DFT results

InCrO2 (space group R-3m, #166) by DFT (LDA) (remark: doubtful: the moment doesn't fit the electron count, so bands are partly filled on this k-mesh) => largest local magnetic moment (spin contribution) 2.979 μB